Simulation summary

cubic zinc telluride(110) surface, 13.1 Å slab by WC (remark: doubtful: it includes the strain energy of another functional's geometry) -> E<sub>surf</sub> 0.40 J/m2; vs measured: surface energy = 0.56 J/m² ((110) face, fracture energy, fracture experiments)
rhombohedral graphite (carbon) (R-3m, rhombohedral), F<sub>C</sub> defect, 1/32 substitution by DFT-LDA (remark: doubtful: the moment doesn't fit the electron count, so bands are partly filled on this k-mesh) -> total spin magnetic moment of the cell 0.708 Bohr magnetons, largest single-site spin moment (m<sub>max</sub>) 0.115 Bohr magnetons
Ba<sub>4</sub>O<sub>8</sub>PbSn (P2/m, monoclinic) by MACE-MPA-0 (machine-learned potential) -> formation energy -2.20 eV/atom
HfZrTiSe6 (P3m1), Nb substituting for Zr, 1 in 4 by rev-vdW-DF2 (remark: doubtful: it includes the strain energy of another functional's geometry) -> substitutional energy 1.76 eV
CaGa<sub>3</sub>Si (I4mm, tetragonal) by DFT (PBE) -> DOS near E<sub>F</sub> (about ±0.2 eV) 0.271 states/eV per atom
wurtzite ZnS (P63mc), (10-10) surface, 9.8 Å film by HSE06@PBE -> electron affinity χ 3.33 eV; vs measured: ZnS (zincblende, F-43m): electron affinity = 3.9 eV
ordered In<sub>0.8</sub>Al<sub>0.2</sub>P(11-20) surface (R3m, rhombohedral), 4.1 Å slab by DFT (PBEsol) -> ionization energy 5.52 eV
Ba2SrZr2Nb2O12 (R-3m) by SevenNet-l3i5 (machine-learned potential) -> single-crystal elastic constant C44 108.2 GPa, highest Γ-point phonon frequency of the simulation cell 824.1 cm-1, isotropic Poisson ratio (VRH) 0.264, longitudinal wave speed c<sub>L</sub> in a polycrystal 7.222 km/s, transverse acoustic velocity v<sub>T</sub> in polycrystalline form 4.088 km/s, Debye temperature from elastic constants 549.6 K
Ge<sub>11</sub>Si (P1, triclinic), neutral V<sub>Ge</sub> defect (site 11 of 11), 24 atoms/cell by DFT (PBE) -> calculated energy separation between the highest filled and lowest empty states 0.000 eV
L12 yttrium trialuminide (Pm-3m, cubic) by DFT (PBE) -> DOS near E<sub>F</sub> (about ±0.4 eV) 0.331 states/eV per atom
CuPt-ordered In<sub>0.5</sub>Ga<sub>0.5</sub>P, neutral V<sub>In</sub> defect, biaxial ε<sub>∥</sub> = +1.5% in (0001) ({111} in cubic indices), 28 atoms/cell by DFT (PBEsol) (remark: doubtful: the moment doesn't fit the electron count, so bands are partly filled on this k-mesh) -> total spin magnetic moment of the cell 0.790 Bohr magnetons, largest single-site spin moment (m<sub>max</sub>) 0.293 Bohr magnetons
FeAsS (P21/c), (010) surface, 14.0 Å film by DFT (PBEsol) (remark: doubtful) -> E<sub>surf</sub> 1.50 J/m2
KF (Fm-3m), (001) surface, 10.6 Å film by HSE06 hybrid DFT -> calculated energy gap 6.72 eV; vs measured: bulk KF (rocksalt, Fm-3m): band gap = 10.7 eV
S<sub>2</sub>SeZn<sub>3</sub>(11-20) surface (P3m1, trigonal), 3.9 Å slab by DFT-LDA -> ionization energy 6.19 eV
alpha-quartz silica(0001) surface (P3<sub>1</sub>21, trigonal), 7.3 Å slab by DFT (PBEsol) -> calculated energy gap 3.58 eV; vs measured: bulk SiO2 (hexagonal, P3121): band gap = 8.9 eV (direct)
Hf2TiCN2 (P3m1), Cl substituting for C, 1 in 4 by r2SCAN meta-GGA -> cell length a 3.212 Å, lattice parameter c 7.778 Å, mean dopant–neighbour distance over the 6 closest atoms 2.457 Å, change in average atomic volume 3.479 %
ordered Hf<sub>0.5</sub>Ti<sub>0.5</sub>SSe (P-3m1, trigonal) by PBE+D3(BJ) -> cell length a 3.539 Å, lattice parameter c 11.58 Å
nickel monosilicide, slab cut parallel to the (001) plane, t ≈ 11 Å, outermost Si atoms replaced with Ge by DFT-LDA -> DOS near E<sub>F</sub> (about ±0.2 eV) 0.388 states/eV per atom
zirconium trisulfide, 2D sheet by r2SCAN meta-GGA -> ionization energy 6.33 eV
W3MoSi8 (Cmmm) by DFT (PBEsol) (remark: without LO-TO splitting) -> maximum zone-center phonon frequency (no LO-TO splitting) 444 cm-1
As<sub>2</sub>GaIn<sub>2</sub>P (P3m1, trigonal) by DFT (PBE) -> lowest Γ-point phonon frequency excluding acoustic modes (imaginary reported as negative) 41.03 cm-1
antifluorite lithium oxide(111) surface, 10.5 Å slab by MS2 -> electron affinity χ 0.85 eV
FeSi-type ruthenium monosilicide (P2<sub>1</sub>3, cubic), neutral Si<sub>Ru</sub> defect, 32 atoms/cell by HSE06 hybrid DFT -> largest single-site spin moment (m<sub>max</sub>) 0.308 Bohr magnetons
MgCuO2(100) surface (Pmn21), film 8.3 angstroms in thickness by DFT (PBEsol) -> DOS near E<sub>F</sub> (about ±0.2 eV) 0.552 states/eV per atom, spin polarization near E<sub>F</sub> -34.31 %, largest single-site spin moment (m<sub>max</sub>) 0.365 Bohr magnetons
Al<sub>4</sub>CuPt (R-3m, rhombohedral) by DFT (PBEsol) (remark: without LO-TO splitting) -> maximum zone-center phonon frequency (no LO-TO splitting) 299 cm-1
AlInN<sub>6</sub>Sc<sub>4</sub> (C2/m, monoclinic) by DFT (PBEsol) -> atomic volume 10.9 Å3/atom
ordered GaSe<sub>0.5</sub>S<sub>0.5</sub> (P3m1, trigonal), 2D sheet, 4-layer by HSE06 hybrid DFT -> ionization energy 5.81 eV
Ge4SSeTe2 (Pm) by DFT (PBE) -> calculated width of the largest electronic gap close to E<sub>F</sub> 0.700 eV, calculated energy separation between the highest filled and lowest empty states 0.700 eV
C15 LaNi<sub>2</sub> by r2SCAN meta-GGA -> DOS near E<sub>F</sub> (about ±0.4 eV) 0.637 states/eV per atom
SiGe (R-3m), (11-20) surface, 3.9 Å film, hydrogen-capped by DFT (PBEsol) -> E<sub>surf</sub> with the bulk solid and H<sub>2</sub> molecules as reference states 0.248 J/m2
Fe<sub>3</sub>Sn(0001) surface (P6<sub>3</sub>/mmc, hexagonal), 6.4 Å slab by DFT (PBEsol) -> E<sub>surf</sub> 1.68 J/m2
AgCs<sub>5</sub>S<sub>3</sub> (P-62m, hexagonal) by DFT (PBEsol) -> m<sub>h</sub>* (harmonic average over directions) 2.249 m_0